Simulation summary

CHCHCHC(C)CH adsorbed at the Ni-terminated (100) face of δ-Ni2Si, with axes b < a < c
functional: rev-vdW-DF2
nearest surface Si distance from adsorbate C: 1.86 Å
nearest surface Ni distance from adsorbate C: 1.96 Å
largest C-C bond length inside the adsorbate: 1.46 Å